Computed values

Task: estimate the GGA-PBEsol result for Ga2Al4N3As3 (P3m1) (+1.6% [1-100] uniaxial strain).
Answer: lattice constant a 3.582 Å, lattice constant c 17.79 Å, density 4.368 g/cm³, mean distance to the nearest neighbour 2.081 Å, shortest distance from As to its first shell of neighbours 2.327 Å and longest distance from As to its first shell of neighbours 2.466 Å

Task: estimate the TASK result for InS (Pnnm) (+1% [001] uniaxial strain).
Answer: mean electron effective mass 0.58 electron masses
Measurements on unstrained InS (orthorhombic, Pnnm) find an electron mass of 0.4 m_e.